Calculated properties

crystal & symmetry & theory & nearest neighbours (Fe–P) [Å] & nearest neighbours (P–P) [Å] & nearest neighbours (Cu–P) [Å] \\
\hline
monoclinic FeCuP6 (iron copper phosphide) & C2/m & r2SCAN meta-GGA & 2.20 & 2.20 & 2.31 \\